Calculated properties

rVV10 gives the Bi(Hf) defect in hafnium telluride (HfTe3) in P2_1/m (1 in 8) an energy of substitution of 2.77 eV.

BLYP predicts that Cu substituting for Au in HfAuIn in Cmcm (1 in 10) (remark: doubtful: it includes the strain energy of another functional's geometry) has an energy of substitution of 0.86 eV.

GGA-PBEsol gives the Au(Pt) defect (site 2 of 2) in Pt-Cu-Al compound Pt3CuAl8 in C2/m (1 in 9) a N(E) within ~0.4 eV of E_F of 0.364 states/eV per atom.

GGA-PBEsol predicts that the neutral V(Sc) defect in yttrium scandium telluride (YScTe) in P4/nmm (24-atom cell, from the pure elements) has a formation energy E_f of 0.47 eV.

r²SCAN gives the neutral Sb(Pt) defect (next to 11 Pt and 1 Sb) in platinum antimonide (Pt8Sb) in I4/mmm (27-atom cell) an avg. 1NN radial relaxation around the defect (+ outward, − inward) of 0.005 angstrom and a greatest distance moved by any host atom of 0.156 angstrom.

GGA-PBEsol gives the (110) surface of TaMn2Si in Fm-3m (8.2 Å film) a net spin moment of 0.46 μB/atom.

HSE predicts that the Rb(Ba) defect in barium strontium tin nitride (BaSr2SnN) in P2/m (1 in 6) has an energy of substitution of 2.34 eV.

HSE gives F substituting for O (site 4 of 4) in SrCaSn2O6 in Pmn21 (1 in 24) a computed maximum gap around the Fermi energy of 3.357 eV and a computed energy gap between occupied and unoccupied states of 0.000 eV.

SevenNet-0 (machine-learned potential) predicts that MoIr2Co in I4/mmm (remark: without LO-TO splitting) has an ω_max(Γ) of 149 cm^-1.

HSE gives the Zn(Ni) defect in Ca-Ni compound Ca4Ni in R-3m (1 in 7) a N(E) within ~0.4 eV of E_F of 0.637 states/eV per atom.

HSE gives the neutral V(Zn) defect (next to 4 Sc, 3 Zn and 4 Zr) in Sc-Zr-Zn compound Sc2Zr3Zn2 in R3m (28-atom cell) a N(E) within ~0.4 eV of E_F of 0.551 states/eV per atom.

r²SCAN gives a neutral Ca-on-Pd antisite (next to 8 Ca and 6 Pd) in Ca5Pd4Au in P4/mmm (40-atom cell) a N(E) within ~0.4 eV of E_F of 0.383 states/eV per atom.